crystal	space group	case	functional	remark	result
surface of amorphous InGaZnO4, initially clean, on which O atoms at an areal density of 0.9 nm⁻² have each been replaced with 2 Br	-	reaction O(surface) + Br2(g) → 2 Br(surface) + 1/2 O2(g), in-plane supercell area: 1.16 nm2	RPBE//r²SCAN+rVV10	not checked against measurements; one patch of a glass that a learned potential made	mean reaction energy (from zero up to this coverage) -1.17 eV
an isolated pair of neutral Mg and Zr atoms	-	lowest electronic state found, relative to the separate atoms	scalar-relativistic CCSD(T)	not checked against measurements	interaction energy (0.25 Å apart) 5614.7 eV; interaction energy (0.3 Å apart) 3656.8 eV; interaction energy (0.35 Å apart) 2503.1 eV; interaction energy (0.4 Å apart) 1791.5 eV; interaction energy (0.45 Å apart) 1324.4 eV; interaction energy (0.5 Å apart) 988.6 eV
gas-phase ion-pair formation e⁻ + MoCl5(NHMe) → MoCl5⁻ + NHMe⁺ (rearranged) + e⁻	-	-	B2GP-PLYP-D3(BJ)//ωB97X-D3(BJ)	not checked against measurements	thermochemical threshold energy at 0 K 3.88 eV
interstitial O in amorphous In-Ga-Zn oxide (In:Ga:Zn = 4:1:1)	-	at a site where it rests at charge 0 as a peroxide ion, with O bonded to In at 2.15 Å, In at 2.37 Å, and O bonded to In at 2.15 Å, In at 2.28 Å, In at 2.38 Å	HSE06 (relaxed in HSE06)	a learned potential made the glass; not checked against measurements, and a related check on crystals missed; one site in one model	transition level below conduction band (0/-1) -0.03 eV; transition level below conduction band (-1/-2) 0.95 eV; transition level above valence band (0/-2) 1.80 eV; transition level above valence band (0/-1) 2.29 eV; transition level above valence band (-1/-2) 1.32 eV
amorphous Al2O3 with 7.2 OH per 100 Å² of surface	-	reaction C3H9Si* + H2 → C3H10Si + H* at a full inhibitor layer of chlorotrimethylsilane (bound by SiMe3Cl + H* → SiC3H9* + HCl; 2.7 per nm²), cell footprint 1.11 nm², gas pressure set to 10 Pa	transition-state theory on r²SCAN+rVV10	this method missed its lab check on layers' densities and losses; one patch of a glass that a learned potential made; the slab has a lower form; with estimated vibrations	log10 of the net rate per site in s⁻¹, ignoring competing reactions (150 °C) -25.4; log10 of the net rate per site in s⁻¹, ignoring competing reactions (250 °C) -20.1; log10 of the net rate per site in s⁻¹, ignoring competing reactions (350 °C) -16.5; log10 of the net rate per site in s⁻¹, ignoring competing reactions (450 °C) -13.9
TiSi2	Fddd	C54 structure, axes b < a < c, in shear on (011) along [01-1], other stresses relaxed	r2SCAN	-	distance between the Ti-Si neighbours that the load stretches most (at 17.5% shear strain) 2.972 Å
zinc blende Si0.5Ge0.5	-	niobium dopant on a silicon site, alloy with ordered site occupancy, spin-only moment 1 μ_B at charge state 0, 2 μ_B at charge state -1	DD-r²SCAN	-	mass-weighted displacement ΔQ between the charge states (0/-1) 0.80 amu^½ Å; largest displacement of an atom between the charge states (0/-1) 0.02 Å
dissociation of Ni(PF3)4* into Ni(PF3)3* and PF3* on the Ni/Si-terminated NiSi(111) surface precovered with 13.0 Si atoms per nm²	-	periodic surface cell of 1.54 square nanometres	RPBE//rev-vdW-DF2	the surface itself rearranges; the search may have missed a lower arrangement of the layer; the clean surface was searched harder than the layer; the clean surface's cell may differ in width; it binds differently on the clean surface	energy of the transition state less that on the clean surface, both relative to the gas -0.44 eV
the gas-phase dissociation Hf(NMe2)4 → Hf(NMe2)3 + NMe2	-	-	r²SCAN-D4//ωB97X-D3(BJ)	not checked against measurements	bond dissociation energy at 0 K 3.84 eV
dehydrated amorphous SiO2 with strained, exposed Si sites and 1.4 free OH/nm²	-	C atom (in C3H8N; bonded to 3 H and N; one of 2 alike) of reacted Hf(NEtMe)4 (split into C6H16HfN2 (on O and Si) and 2 × C3H8N (on Si)), adsorbed at an areal density of 0.69/nm²	HSE06 ΔSCF on r²SCAN+rVV10 geometries	not checked against measurements; one small patch, and a learned potential made the glass; the surface is metastable, as it has a lower form; other products may be lower	core-level C 1s binding-energy shift (relative to C bonded to 3 H and N in gaseous Hf(NEtMe)4) 0.14 eV
short-circuited metal-ferroelectric-metal capacitor of P4mm BaTiO3(001) with SrO-terminated SrRuO3(001) as the metal	-	17 cation planes thick, ending in TiO2, cubic perovskite SrRuO3 strained to fit the film, abrupt single-domain model, with Hf in place of all the outermost cations at its top interface	r²SCAN+rVV10	not checked against measurements	difference between the polarities in the two interfaces' mean electron barrier (polarized up minus down) 0.10 eV; energy difference between the polarities (polarized up minus down) 0.04 J/m²; voltage on the top electrode that makes both polarities equally stable (to first order) -0.08 V
PbZrO3	Pbam, orthorhombic	magnesium dopant on a lead site, 4-fold oxygen-coordinated 4g site, mean bond distance 2.50 Å	DD-RSH-CAM	-	distance from the Mg atom to its nearest neighbour, O (charge +2) 1.97 Å; displacement of the Mg atom from the lattice site (charge +2) 0.51 Å; distance from the Mg atom to its nearest neighbour, O (charge 0) 1.96 Å; displacement of the Mg atom from the lattice site (charge 0) 0.50 Å; distance from the Mg atom to its nearest neighbour, O (charge -2) 1.97 Å; displacement of the Mg atom from the lattice site (charge -2) 0.52 Å
the aqueous equilibrium [Ru(H2O)6]³⁺ + NO3⁻ ⇌ [Ru(NO3)(H2O)5]²⁺ + H2O	-	ligand, in any protonation state: nitrate	LC-ωPBE-D3(BJ)/SMD//B3LYP-D4 with no outer waters	the same calculation in ωB97M-V/SMD missed its lab check; the method's mean absolute error on like measurements is 8.8 log units	log10 of the binding constant at 25 °C 5.5
SiO2 on Si(111) (model 2)	-	Si atom (bonded to 4 Si at 2.35 to 2.37 Å; 1.7 Å into the Si from the interface) in a stack	HSE06 ΔSCF	atoms' shifts narrowly missed their lab check; one small model of the interface; the frozen core made Si's shifts 12% too large in test molecules	core-level Si 2p binding-energy shift (relative to the mean line inside the Si) -0.16 eV
dissociative electron ionisation of an isolated GeF molecule (products: Ge, F⁺, 2 e⁻)	-	-	CCSD(T)//ωB97X-D3(BJ)	not checked against measurements; an atom's spin-orbit lowering may be too small	thermochemical threshold energy at 0 K 22.56 eV
the reaction SiCl2F2* → SiCl2F* + F* on Si-terminated NbSi2(10-12)	-	-	optB88-vdW//rev-vdW-DF2	not checked against measurements	reaction energy (each species adsorbed separately) -0.39 eV
free-standing Hf0.5Zr0.5O2 slab (parent phase: tetragonal P42/nmc, orientation: (110), cation layers: 6)	-	indexed on a 3.6 × 3.6 × 5.2 Å cell, Hf and Zr in alternate planes, 2×1 cell, bare, held to its symmetry	r²SCAN+rVV10	not checked against measurements	energy of the crystal that it was cut from relative to the bulk monoclinic (P21/c) phase 94.9 meV per cation
Pt(111) with adsorbed CH2C(C)O	-	-	rev-vdW-DF2	-	shortest bond from adsorbate C to surface Pt 2.00 Å; longest C-C bond length within the adsorbate 1.54 Å; C-H bond length within the adsorbate 1.10 Å; C-O bond length within the adsorbate 1.21 Å
Ar–Fe pair (neutral atoms, isolated)	-	lowest electronic state identified	scalar-relativistic r²SCAN	-	energy of the next electron configuration found above the lowest (0.3 Å apart) 0.94 eV; energy of the next electron configuration found above the lowest (1 Å apart) 0.30 eV; energy of the next electron configuration found above the lowest (1.1 Å apart) 0.23 eV; energy of the next electron configuration found above the lowest (1.2 Å apart) 0.05 eV; energy of the next electron configuration found above the lowest (1.3 Å apart) 0.06 eV; energy of the next electron configuration found above the lowest (1.4 Å apart) 0.06 eV
bare W(110)	-	Cl atom (in Cl3MoO; bonded to Mo, and to W of the surface) of the adsorbed product of the step MoOCl4 → MoOCl3* + Cl*, coverage 0.88 per nm²	r²SCAN on r²SCAN+rVV10 geometries	not fully relaxed in its magnetic state; the product may have lower forms	Bader charge of Cl (ground state) -0.65 e; Bader charge of Cl (with the core hole, counting its charge) -0.06 e; adsorbate's gain of Bader electrons with the core hole (which overstates the charge transfer) 0.64
the gas-phase dissociative ionization e⁻ + AlMe(OH2) → Al(OH2)⁺ + CH3 + 2 e⁻	-	-	ωB97M-V//ωB97X-D3(BJ)	not checked against measurements	thermochemical threshold energy at 0 K 7.91 eV
amorphous phase of SrTiO3	-	-	HSE06 on r²SCAN+rVV10 cells	a learned potential made the glass	calculated gap with tail states 4.80 eV
reaction Si(OH)3-OHf(OH)3 + OH⁻ (aqueous Si–O cleavage, Hf silicate cluster model)	-	plus 3 explicit H2O, etchant conc. 1 M, proceeding associatively	ωB97M-V/SMD//B3LYP-D4	this method missed its lab check; includes the metal's uptake of water; the metal may hold too few waters; forms with a further bridge, which can be much lower, were left out	electronic energy of the product complex relative to the separated reactants -161.0 kJ/mol
Ni(EtCp) adsorbed on Al/Ni-terminated NiAl(110)	-	-	rev-vdW-DF2	-	shortest bond from adsorbate Ni to surface Ni 2.39 Å; shortest bond from adsorbate Ni to surface Al 2.46 Å; longest C-C bond length within the adsorbate 1.53 Å; longest Ni-C bond length within the adsorbate 2.15 Å